First-principles data

Within r²SCAN+rVV10, an O atom (in HO4Ru; bonded to Ru, and to 3 Ru of the surface) of reacted RuO4 (turned into HO4Ru (with H from the slab, on Ru)) on 1 ML H(fcc)/Ru(0001) (θ = 0.99 nm⁻²) (remark: other products may be lower) is found to have an O-Ru bond distance of 1.90 Å, a length of the shortest bond from oxygen to surface ruthenium of 2.07 Å, a longest O–Ru(surf) bond length of 2.17 Å and a vertical distance above the highest heavy atom of the adsorbate-free surface of 1.5 Å.